At the r2SCAN+U level, FeO$_8$V$_3$ (P$\bar{1}$) shows an effective mass of holes in a direction inclined at 3° to [01$\bar{1}$] of 2.0 m_e and an effective mass of holes in a direction inclined at 3° to [011] of 7.8 m_e. At the DFT-r2SCAN level, C$_4$I$_2$K$_2$N$_4$Pt (P2$_1$/c) shows a hole effective mass along the c axis of 0.82 m_e and a hole effective mass along [010] of 3.1 m_e. In experiments on Sb2Te3 (R-3m), the hole mass is 0.2 m_e (single crystal, in the basal plane, p-type, one type of hole, reflectivity). At the r2SCAN+rVV10 level, Sb$_2$Te$_3$ (C2/m) shows a hole mass 22° off the ab-plane normal of 0.16 m_e, a hole effective mass along [010] of 0.21 m_e and an effective mass of holes in a direction inclined at 11° to [10$\bar{1}$] of 0.94 m_e. According to r2SCAN+rVV10, AuBiCl$_6$Na$_2$ (P1) has an effective mass of holes in a direction inclined at 3° to [110] of 0.70 m_e, an effective mass of holes in a direction inclined at 14° to [1$\bar{1}$1] of 9.7 m_e and an effective mass of holes in a direction inclined at 24° to [011] of 18 m_e.